Computed values

compound & case & functional & remark & result \\
\hline
Si(100)-(2×1), with one OH and one H on each dimer, and every OH on the same side of the row & reaction Si-H* + MoO2Cl2 → Si-(MoO2Cl2·H)*, 1.18 nm² cell, gas at 10 Pa & transition-state theory on optB88-vdW//r²SCAN+rVV10 & r2SCAN+rVV10 missed its lab check on sticking probabilities; the product can fall back, so it assumes a further step that takes 1 s; with estimated vibrations & log10(net TOF / s⁻¹) at 150 °C, without competing reactions -3.2; log10(net TOF / s⁻¹) at 250 °C, without competing reactions -5.4; log10(net TOF / s⁻¹) at 350 °C, without competing reactions -6.8; log10(net TOF / s⁻¹) at 450 °C, without competing reactions -7.8 \\
amorphous SiO2 with 4.1 OH/nm² & reaction O-H* + HfCp(NMe2)3 → O-Hf(C5H5)(NMe2)2* + HNMe2 (HfCp(NMe2)3 = (cyclopentadienyl)tris(dimethylamido)hafnium) at a full inhibitor layer of (dimethylamino)trimethylsilane (bound by SiMe3(NMe2) + H* → SiC3H9* + C2H7N; 2.8 per nm²), surface cell area 1.45 nm², p = 10 Pa & transition-state theory on HSE06-D3(BJ)//r²SCAN+rVV10 & not checked against measurements; a spectator ligand has slipped on or left its metal; from a constrained structure, not a true saddle; one patch of a glass that a learned potential made; the slab has a lower form; with estimated vibrations & log10(net TOF / s⁻¹) at 150 °C, without competing reactions -26.8; log10(net TOF / s⁻¹) at 250 °C, without competing reactions -22.6; log10(net TOF / s⁻¹) at 350 °C, without competing reactions -19.8 \\
amorphous TiO2 with 4.1 OH/nm² & reaction TiCl4 → TiCl3* + Cl*, surface cell area 1.46 nm², p = 10 Pa & transition-state theory on rev-vdW-DF2//r²SCAN+rVV10 & this method missed its lab check on sticking probabilities; one patch of a glass that a learned potential made; the adsorbed molecule has a nearly broken bond; the product can fall back, so it assumes a further step that takes 1 s; with estimated vibrations & log10(net TOF / s⁻¹) at 150 °C, without competing reactions -3.6; log10(net TOF / s⁻¹) at 250 °C, without competing reactions -5.4; log10(net TOF / s⁻¹) at 350 °C, without competing reactions -6.7; log10(net TOF / s⁻¹) at 450 °C, without competing reactions -7.6 \\
amorphous Al2O3 with 7.2 OH/nm² & reaction [C5H7O2]* + Mo(NtBu)2(NMe2)2 → NMe2* + [C5H7O2]Mo(NtBu)2(NMe2) (Mo(NtBu)2(NMe2)2 = bis(tert-butylimido)bis(dimethylamido)molybdenum) at a full inhibitor layer of acetylacetone (enol) (bound by Hacac + OH* → C5H7O2* + H2O; 3.6 per nm²), surface cell area 1.11 nm², p = 10 Pa & transition-state theory on rev-vdW-DF2//r²SCAN+rVV10 & not checked against measurements; a lower path may exist; crowded by its periodic images; from a constrained structure, not a true saddle; one patch of a glass that a learned potential made; the final products' energy is unknown; the slab has a lower form; with estimated vibrations & log10(net TOF / s⁻¹) at 150 °C, without competing reactions -73.6; log10(net TOF / s⁻¹) at 250 °C, without competing reactions -60.7; log10(net TOF / s⁻¹) at 350 °C, without competing reactions -51.8 \\
(0001) surface of β-Si3N4 with 6.0 OH and 6.0 NH groups per square nanometre & reaction EtOH → OEt* + H* (by O-H scission, opening one of the surface's Si-N bonds; EtOH = ethanol), surface cell area 1.50 nm², p = 10 Pa & transition-state theory on r²SCAN+rVV10 & this method missed its lab check on sticking probabilities; the product can fall back, so it assumes a further step that takes 1 s; the slab has a lower form; with estimated vibrations & log10(net TOF / s⁻¹) at 150 °C, without competing reactions -18.0; log10(net TOF / s⁻¹) at 250 °C, without competing reactions -16.1; log10(net TOF / s⁻¹) at 350 °C, without competing reactions -15.6; log10(net TOF / s⁻¹) at 450 °C, without competing reactions -15.3 \\
TiN(111) covered by a complete O layer continuing the N sublattice, with H on one third of the O atoms & reaction O-H* + Hf(NMe2)4 → O-Hf(NMe2)3* + HNMe2 (Hf(NMe2)4 = tetrakis(dimethylamido)hafnium) at a full inhibitor layer of trimethoxy(propyl)silane (bound by Si(nPr)(OMe)3 + H* → SiC5H13O2* + CH4O; 1.8 per nm²), surface cell area 1.62 nm², p = 10 Pa & transition-state theory on r²SCAN+rVV10 & not checked against measurements; a surface atom is drawn up, over an unknown barrier; an unconfirmed saddle; the separated products may be too high; with estimated vibrations & log10(net TOF / s⁻¹) at 150 °C, without competing reactions -25.1; log10(net TOF / s⁻¹) at 250 °C, without competing reactions -21.3; log10(net TOF / s⁻¹) at 350 °C, without competing reactions -18.7 \\
W(110) (clean surface) & reaction Mo(NtBu)2(NMe2)2 → Mo(NtBu)2(NMe2)* + NMe2* (Mo(NtBu)2(NMe2)2 = bis(tert-butylimido)bis(dimethylamido)molybdenum) at a full inhibitor layer of butanal (bound by butanal → C4H7O* + ½ H2; 4.0 per nm²), surface cell area 1.48 nm², p = 10 Pa & transition-state theory on rev-vdW-DF2//r²SCAN+rVV10 & not checked against measurements; a structure isn't fully relaxed; from a constrained structure, not a true saddle; the final products' energy is unknown; the inhibitors move aside, over an unknown barrier; with estimated vibrations & log10(net TOF / s⁻¹) at 150 °C, without competing reactions -56.1; log10(net TOF / s⁻¹) at 250 °C, without competing reactions -46.7; log10(net TOF / s⁻¹) at 350 °C, without competing reactions -40.2 \\
Ru(0001) (clean surface) & reaction [C4H9S]* + Hf(MeCp)2Me(OMe) → Me* + [C4H9S]Hf(MeCp)2(OMe) (Hf(MeCp)2Me(OMe) = methoxo(methyl)bis(methylcyclopentadienyl)hafnium) at a full inhibitor layer of butanethiol (bound by BuSH → C4H9S* + ½ H2; 5.7 per nm²), surface cell area 1.57 nm², p = 10 Pa & transition-state theory on optB88-vdW//r²SCAN+rVV10 & not checked against measurements; an inhibitor lifts off the surface, over an unknown barrier; from a constrained structure, not a true saddle; the final products' energy is unknown; with estimated vibrations & log10(net TOF / s⁻¹) at 150 °C, without competing reactions -74.8; log10(net TOF / s⁻¹) at 250 °C, without competing reactions -61.4; log10(net TOF / s⁻¹) at 350 °C, without competing reactions -52.2 \\
amorphous HfO2 with 6.7 OH/nm² & reaction O-H* + Hf(MeCp)2Me(OMe) → O-Hf(MeCp)2Me* + MeOH (Hf(MeCp)2Me(OMe) = methoxo(methyl)bis(methylcyclopentadienyl)hafnium) at a full inhibitor layer of aniline (bound by aniline + OH* → C6H6N* + H2O; 4.2 per nm²), less one molecule per cell,, surface cell area 1.19 nm², p = 10 Pa & transition-state theory on rev-vdW-DF2//r²SCAN+rVV10 & not checked against measurements; a surface atom is drawn up, over an unknown barrier; an unconfirmed saddle; one patch of a glass that a learned potential made; with estimated vibrations & log10(net TOF / s⁻¹) at 150 °C, without competing reactions -21.2; log10(net TOF / s⁻¹) at 250 °C, without competing reactions -17.9; log10(net TOF / s⁻¹) at 350 °C, without competing reactions -15.7 \\
Mo(110) (clean surface) & reaction Mo(NtBu)2(NMe2)2 → Mo(NtBu)(NMe2)2* + NtBu* (Mo(NtBu)2(NMe2)2 = bis(tert-butylimido)bis(dimethylamido)molybdenum) at a full inhibitor layer of ethanol (bound by EtOH → C2H5O* + ½ H2; 5.9 per nm²), surface cell area 1.54 nm², p = 10 Pa & transition-state theory on r²SCAN+rVV10 & not checked against measurements; a structure isn't fully relaxed; from a constrained structure, not a true saddle; the final products' energy is unknown; the inhibitors move aside, over an unknown barrier; with estimated vibrations & log10(net TOF / s⁻¹) at 150 °C, without competing reactions -53.9; log10(net TOF / s⁻¹) at 250 °C, without competing reactions -44.8; log10(net TOF / s⁻¹) at 350 °C, without competing reactions -38.6 \\
bare Cu(111) & reaction Hf(NMe2)4 → C8H23HfN4* + H* (by C-H scission; Hf(NMe2)4 = tetrakis(dimethylamido)hafnium) at a full inhibitor layer of diethyl sulfide (bound by Et2S → C4H9S* + ½ H2; 2.7 per nm²), 1.48 nm² cell, gas at 10 Pa & transition-state theory on rev-vdW-DF2//r²SCAN+rVV10 & not checked against measurements; a product has no bond to the surface, and might desorb; assumes that the H is carried off; the inhibitors move aside, over an unknown barrier; with estimated vibrations & log10(net TOF / s⁻¹) at 150 °C, without competing reactions -18.6; log10(net TOF / s⁻¹) at 250 °C, without competing reactions -16.1; log10(net TOF / s⁻¹) at 350 °C, without competing reactions -14.4 \\
hydroxylated monoclinic ZrO2(-111), with 4.5 bridging OH per nm² & reaction C2H5O* → C2H4 + O* + H* at a full inhibitor layer of ethanol (bound by EtOH + OH* → C2H5O* + H2O; 4.5 per nm²), 1.33 nm² cell & transition-state theory on optB88-vdW//r²SCAN+rVV10 & r2SCAN+rVV10 missed its lab check on layers' densities and losses & log10(net TOF / s⁻¹) at 150 °C, without competing reactions -7.0; log10(net TOF / s⁻¹) at 250 °C, without competing reactions -3.2; log10(net TOF / s⁻¹) at 350 °C, without competing reactions -0.6; log10(net TOF / s⁻¹) at 450 °C, without competing reactions 1.2 \\